Calculated properties

Calculations on a neutral missing silicon atom (VSi) in β-Si3N4 (space group P63/m, no. 176) (28 atoms/cell) with LDA yield an average outward breathing displacement of the defect's nearest neighbours of 0.129 Å and a largest host-atom relaxation distance of 0.181 Å. With GGA-PBE, we obtain for a neutral gallium-on-phosphorus antisite defect (GaP) in In3GaP4 (space group P-43m, no. 215) (32 atoms/cell) an average outward breathing displacement of the defect's nearest neighbours of 0.056 Å and a largest host-atom relaxation distance of 0.110 Å. With GGA-PBE, we obtain for a neutral missing iron atom (VFe) (next to 10 Fe and 4 Pt) in Fe6PtNi (space group P4/mmm, no. 123) (32 atoms/cell) an average outward breathing displacement of the defect's nearest neighbours of -0.022 Å and a largest host-atom relaxation distance of 0.050 Å. With LDA, we obtain for a neutral missing oxygen atom (VO) (next to 2 Ti) in PbTiO3 (space group P4mm, no. 99) (30 atoms/cell) an average outward breathing displacement of the defect's nearest neighbours of 0.117 Å and a largest host-atom relaxation distance of 0.134 Å. With GGA-PBEsol, we obtain for a neutral missing germanium atom (VGe) (site 1 of 2) in SiGe2N4 (space group P21/m, no. 11) (28 atoms/cell) an average outward breathing displacement of the defect's nearest neighbours of 0.065 Å and a largest host-atom relaxation distance of 0.191 Å. Calculations on a neutral Ti-on-Hf antisite in HfTi2N2O (space group I4mm) (30-atom cell) with LDA yield an average outward breathing displacement of the defect's nearest neighbours of -0.035 Å and a largest host-atom relaxation distance of 0.072 Å. With r2SCAN+D3(BJ), we obtain for a neutral missing sulfur atom (VS) (site 5 of 5) in W2Mo2S5Se3 (space group P3m1, no. 156) (36 atoms/cell) an average outward breathing displacement of the defect's nearest neighbours of -0.030 Å and a largest host-atom relaxation distance of 0.044 Å. Calculations on a neutral Ga-on-P antisite in Ga4PAsSb2 (space group P3m1) (32-atom cell) with GGA-PBEsol yield an average outward breathing displacement of the defect's nearest neighbours of 0.002 Å and a largest host-atom relaxation distance of 0.065 Å. Calculations on a neutral missing oxygen atom (VO) (site 2 of 3) in WTi3O8 (space group Cmmm, no. 65) (24 atoms/cell) with GGA-PBE yield an average outward breathing displacement of the defect's nearest neighbours of 0.204 Å and a largest host-atom relaxation distance of 0.224 Å. With GGA-PBE, we obtain for a neutral missing oxygen atom (VO) in CaPt3O4 (space group Pm-3n, no. 223) (32 atoms/cell) an average outward breathing displacement of the defect's nearest neighbours of -0.261 Å and a largest host-atom relaxation distance of 0.261 Å. With r²SCAN, we obtain for a neutral missing silicon atom (VSi) (next to 2 Ge and 2 Si) in Ge3Si5 (space group Amm2, no. 38) (32 atoms/cell) an average outward breathing displacement of the defect's nearest neighbours of -0.043 Å and a largest host-atom relaxation distance of 0.270 Å. With GGA-PBEsol, we obtain for a neutral germanium-on-silicon antisite defect (GeSi) (4-fold site) in GeSi5N8 (space group R-3m, no. 166) (28 atoms/cell) an average outward breathing displacement of the defect's nearest neighbours of 0.067 Å and a largest host-atom relaxation distance of 0.080 Å.